Task: estimate the PBEsol on r²SCAN+rVV10 geometries result for (P, N) co-doped rutile TiO₂ with 1 P replacing Ti and 1 N replacing O in 16 formula units (lowest arrangement found, stress-free, space group Cm, the ideal rutile cell's axes a ≤ b) (remark: not checked against measurements; the rutile cell is partly reconstructed; the rutile cell can't hold a distortion that may lower it).
Answer: site-averaged aa component of the Ti Born effective charge tensor 5.63 e, site-averaged b-axis Born effective charge of titanium 5.77 e, average c-axis Born charge of titanium 7.07 e, site-averaged aa component of the P Born effective charge tensor 5.34 e, site-averaged b-axis Born effective charge of phosphorus 2.95 e and average c-axis Born charge of phosphorus 4.11 e

Q: What does HISS give for oxygen interstitial close to the amorphous HfO₂/amorphous SiO₂ interface (5.3 Å into the amorphous HfO2 from interface 1, bonded to 2 O at charge +2, bonded to 3 Hf at charge -2) (remark: one site in one model; a metastable level in HSE06; the same calculation in HSE06 missed its lab check)?
A: The ε(+2/+1) − E_VBM, a-HfO₂ is 1.97 eV.

Task: estimate the r²SCAN with HSE06 band edges result for Nb-site Pd in rhombohedral lithium niobate (R3c, #161) (remark: less sure for a partly filled d or f shell; a charge may not be stable; the carriers may be the host's own; the host's gap is unsure).
Answer: charge-state transition level (-4/-5) referenced to the VBM 4.74 eV and charge-state transition level (-4/-5) under the CBM 0.29 eV

Q: What does RPBE//rev-vdW-DF2 give for the reaction Rh(EtCp)(chd)* → Rh(cyclo[C(CHCH3)CHCHCHCH])(chd)* + H* on Rh(111) precovered with 1.3 (EtCp) per nm² (1.57 nm² cell, chd: 1,3-cyclohexadiene) (remark: any barrier to entering the layer is left out)?
A: The apparent activation barrier, referenced to the gas-phase reactant is 1.68 eV.

Task: estimate the PBE0-D3(BJ)//ωB97X-D3(BJ) result for the gas-phase dissociative electron attachment e⁻ + Zr(SiH3)(NMe2)3 → Zr(NMe2)3 + SiH3⁻ (remark: not checked against measurements).
Answer: thermochemical threshold Eth(0 K) 1.51 eV

Q: What does a mean-field microkinetic model on RPBE//rev-vdW-DF2 (worse than guessing on published processes) give for thermal ALD of Pt on Pt(111) using Pt(CH₂CHCH₂)₂ and H₂O₂ (doses: 10 Pa for 2 s then 100 Pa for 10 s, with 5 s purges) (remark: this model missed its lab check; the precursor already loosens a ligand as it lands; the model has no sink for the precursor's carbon, so any that stays limits growth; saturation is unsure, as dense layers rebuild the surface; unlimited, CVD-like growth from an endless supply of gas, with solid C favoured)?
A: The net Pt gain per ALD cycle at a substrate temperature of 200 °C is 0.63 atoms/nm² and the net Pt gain per ALD cycle at a substrate temperature of 300 °C is 6.5 atoms/nm².

Task: estimate the PBEsol on rescaled r²SCAN geometries result for the V_C–O complex in Mo₂C (dimolybdenum carbide) (Pbcn, #60) (remark: not checked against measurements; the lowest interstitial has a host atom off its site, which may take a high barrier to reach; in the undisturbed crystal it would dissolve less, bind to vacancies more strongly and perhaps move faster).
Answer: base-10 logarithm of the number of vacancies per host atom needed to bind half of the oxygen atoms at 100 °C -20.5, base-10 logarithm of the number of vacancies per host atom needed to bind half of the oxygen atoms at 400 °C -11.5 and base-10 logarithm of the number of vacancies per host atom needed to bind half of the oxygen atoms at 800 °C -7.4

Q: What does r²SCAN ΔSCF on r²SCAN+rVV10 geometries give for a Si atom (in Cl2HSi; bonded to H and 2 Cl, and to O of the surface) of reacted SiHCl3 (split into Cl2HSi (on O) and Cl (on Al)) on amorphous Al₂O₃ bearing 7.2 fluorine atoms per square nanometer (coverage 0.90 per nm²) (remark: not checked against measurements; one small patch, and a learned potential made the glass; the surface is metastable, as it has a lower form; other products may be lower)?
A: The Si 2p3/2 core-level binding energy shift ΔEB referenced to Si coordinated by H and 3 Cl in the free SiHCl₃ molecule is -0.46 eV, the Si 2p3/2 CLS, initial-state component, relative to Si bonded to H and 3 Cl in SiHCl₃(g) is 0.46 eV and the silicon 2p3/2 shift, final-state (screening) part, relative to Si bonded to H and 3 Cl in gaseous SiHCl₃ is -0.92 eV.

Task: estimate the r²SCAN+rVV10 result for the band of the N-C stretch of CH3 bonded to N (mixed with the C-C stretch of CH3 bonded to C; N-C stretch of CH2 bonded to C and N; 2 modes per cell) at the reacting site after the step N-H* + Hf(NEtMe)4 → N-Hf(NEtMe)3* + HNEtMe on Si(100)-(2×1), with one NH2 and one H on each dimer, and every NH2 on the same side of the row (1.2 nm² cell) (remark: the product may have lower forms).
Answer: avg. bond length (stretching bonds) 1.450 Å, Cartesian IFC between the bonded atoms in the bond direction 19.7 eV/Å² and band composition (share of the assigned motion) 32 %

Task: estimate the HSE06 hybrid DFT result for Ga-site Pd in wurtzite gallium nitride (charge 0, spin 3/2, about C3v symmetry, nucleus: Ga with 4 N at 1.93 to 1.95 Å, 3.21 Å from the atom with the most spin, mean of 6 alike) (remark: the isotropic part lacks core polarization).
Answer: isotropic hf interaction constant a of ⁶⁹Ga -8.70 MHz and axial hyperfine coupling constant b of ⁶⁹Ga (with A∥ = a + 2b) -0.66 MHz

Q: What does r²SCAN+rVV10 give for a C atom (bonded to O and Co) of intact adsorbed CoCp(CO)2 on bare monoclinic ZrO2(-111) (coverage 0.75 per nm²)?
A: The bonded C–O distance is 1.19 Å, the bonded C–Co distance is 1.66 Å and the z coordinate relative to the highest non-hydrogen atom of the slab without adsorbate is 1.3 Å.

Q: What does r2SCAN meta-GGA give for an O atom (neighbours Ga at 1.84 Å (which has 4 O), Zn at 1.86 Å (4 O), Zn at 1.94 Å (4 O); 2.43 Å from the defect) at an O vacancy with one H 2.1 Å away (charge -1; as H on metal; the missing O was bonded to 1 Ga and 3 Zn; the metals nearest to the vacant site are Ga at 1.7 Å, Zn at 1.8 Å, Zn at 2.0 Å, Zn at 2.6 Å and Zn at 2.7 Å) in a-InGaZnO₄ model prepared by cooling at 270 K/ps (remark: not checked against measurements; a learned potential made the glass; it may ionize in a larger cell; metals trap two of the electrons, and in HSE06 such forms are almost never as stable as charge +1; includes a lasting rearrangement of the glass; without the cell's charged background, about 0.2 eV higher per unit of positive charge; with the core hole its sign may differ)?
A: The O 1s binding energy shift in the initial-state approximation, relative to the O mean in the pristine film is -0.36 eV and the O 1s binding energy shift in the initial-state approximation, relative to the same atom without the defect is -0.53 eV.

Task: estimate the HSE06 ΔSCF on r²SCAN+rVV10 geometries result for a C atom (in C8H17CoN2; bonded to 3 H and C; C-C 1.52 Å; one of 4 alike) of the adsorbed product of the step O-H* + Co(iPr-amd)2 → O-Co(iPr-amd)* + HiPr-amd (iPr-amd = N,N'-diisopropylacetamidinato) on α-cristobalite SiO₂(101) slab with single (Q3) silanols at a coverage of 4.9 nm⁻² (coverage 0.61 per nm²) (remark: not checked against measurements; the product may have lower forms).
Answer: C 1s binding energy shift relative to C bonded to 4 H in gas-phase CH₄ -0.75 eV

Task: estimate the PBEsol ΔSCF on r²SCAN+rVV10 geometries result for a surface O atom (bonded to 2 La, and to W of the adsorbate; 0.2 Å above the adsorbate-free surface's top heavy atom) beside the adsorbed product of the step O-H* + WF6 → O-WF5* + HF on hydroxylated h-La₂O₃(0001) with 10.0 OH nm⁻² (coverage 0.83 per nm²) (remark: its lab check passed, but had no case like this; one of several forms of this termination; the surface is metastable, as it has a lower form; the product may have lower forms; a little less sure, as it converged slowly).
Answer: binding energy Eb of the oxygen 1s level with respect to the vacuum level of the surface without adsorbates (calibrated to one measured line) 534.02 eV

Task: estimate the PBE0-D3(BJ)//ωB97X-D3(BJ) result for the reactant complex of the gas-phase oxidative addition Rh(C2H4)(acac) + N2H4 → Rh(C2H4)(acac)(NH2)2 (singlet; acac: acetylacetonate) (remark: not checked against measurements).
Answer: 298 K enthalpy referenced to the isolated reactants -157.3 kJ mol⁻¹

Task: estimate the TASK result for N_O with added H near the a-Al₂O₃/a-InGa₃Zn₂O₈ interface (6.3 Å into the amorphous InGa3Zn2O8 from interface 1) (remark: one site in one model; a metastable level in HSE06; the glass itself may hold the carrier; includes a wider rearrangement of the stack; the same calculation in HSE06 missed its lab check).
Answer: ε(+2/+1) − E_VBM, a-InGa₃Zn₂O₈ 0.51 eV